formula	space group	system	method	density of electronic states g(E) within roughly 0.2 eV on either side of the Fermi level [states/eV per atom]
RuO$_2$(001)	P4$_2$/mnm, #136	9.4-Å-thick slab	DFT (PBEsol)	0.460
PtPdSi$_2$	Pmc2$_1$, #26	-	revPBE	0.246
Pt2Mo-type VNi2	Immm	(010) surface, 7.1 Å film	DFT (PBEsol)	1.310
HfTaN$_2$(11$\bar{2}$0)	P$\bar{6}$m2, #187	7.5-Å-thick slab	DFT (PBE)	0.522